Simulation summary

We ran HSE06 on Pt2Mo-type MoNi2 and found that its density of electronic states g(E) within roughly 0.2 eV on either side of the Fermi level is 0.462 states/eV per atom and its average Fermi velocity is 5.839 10⁵ m/s.